Calculated properties

| crystal | space group | case | method | remark | result |
|---|---|---|---|---|---|
| centrosymmetric tetragonal P42/nmc Hf0.5Zr0.5O2 with S on 1.56% of the anion positions | - | fully relaxed, single Hf16Zr16O63S SQS | HSE06 hybrid DFT | not checked against measurements; the tetragonal cell is distorted, and is tetragonal only on average | shortest pseudocubic lattice parameter 5.108 angstrom; intermediate pseudo-cubic cell parameter 5.125 angstrom; largest of the three pseudocubic cell lengths 5.281 angstrom |
| a-GaZnO (Ga:Zn = 1:1) | - | O atom (bonded to 2 Ga and 1 Zn; 3.13 Å from the defect) at an O vacancy holding one H (charge -1; as H on metal; the missing O was bonded to 2 Ga and 1 Zn; nearest metals Zn at 1.7 Å, Ga at 1.7 Å, Ga at 2.1 Å, Zn at 3.4 Å and Ga at 3.5 Å) | HSE06 on r2SCAN geometries | such values missed their lab check; a learned potential made the glass; metals trap two of the electrons | ¹⁷O quadrupolar coupling constant C_Q 5.67 MHz |
| a-GaZnO (Ga:Zn = 1:2) | - | O atom (neighbours Zn at 1.93 Å (which has 4 O), Zn at 1.94 Å (4 O), Zn at 1.96 Å (4 O), Zn at 2.05 Å (5 O); 2.56 Å from the defect) at an O vacancy (charge 0; the missing O was bonded to 1 Ga and 3 Zn; nearest metals Ga at 1.4 Å, Zn at 1.6 Å, Zn at 2.2 Å, Zn at 2.3 Å and Zn at 3.2 Å), smeared by 1 eV, energy axis anchored to the peak position measured for ZnO | r2SCAN with half a core hole | such values missed their lab check; a learned potential made the glass | O K-edge absorption onset at a cross section of 0.25 Mb 531.96 eV; spectral centroid E_c of the oxygen K-edge absorption in the range 528 to 548 eV 539.05 eV; energy position of peak 1 of 2 in the O K-edge X-ray absorption near-edge structure 535.5 eV; O K-edge absorption peak energy (2nd of 2 peaks) 544.2 eV |
| monoclinic ZrO2 | P2_1/c, No. 14 | Nb–O defect pair (Nb_Zr–O_i), charge -1, atom: Zr with 8 O at 2.07 to 2.39 Å, 2.2 Å from the defect | r2SCAN ΔSCF | such values missed their lab check, which had only other elements | E_B(Zr 3d) − E_B(Zr 3d, perfect crystal) 0.02 eV; Zr 3d BE shift due to initial-state effects, relative to the perfect lattice 0.17 eV; final-state relaxation contribution to the Zr 3d BE shift from the perfect-lattice value -0.15 eV |
| one N2 molecule on free-standing graphene with a 16-atom hole (four rings, fused as in pyrene) whose 10 rim atoms are replaced by O | - | at the equilibrium physisorption geometry | r2SCAN+rVV10 | - | max. atomic displacement (sheet) 0.00 angstrom; magnetic moment from the integrated net spin density 0.00 μB |
| a single Rh adatom on Pd(111) | - | - | r2SCAN+rVV10 | this method missed its lab check on barriers; the slab's magnetism may be an artefact | lowest hopping diffusion barrier 0.071 eV |
| TaCl5(ads) on clean Pt(111) | - | adsorbed as the whole molecule, 0.94 per square nanometre | r2SCAN+rVV10 in VASP | this method missed its lab check | binding energy to the surface (negative if bound) -2.24 eV |
| OH-terminated α-Al2O3(0001) with 15.3 bridging OH nm⁻² | - | band of the Mo-O stretch of O bonded to Al and Mo (one mode per cell) at the reacting site after the step O-MoF5* + H2O → O-MoF4(OH)* + HF (earlier: MoF6 binds at O-H and loses F as HF), in-plane cell area of 1.4 nm² | DFT (PBEsol) | not checked against measurements; the product may have lower forms; rough, from few k-points | total in-plane IR intensity per cell (both components added) 39 km/mol |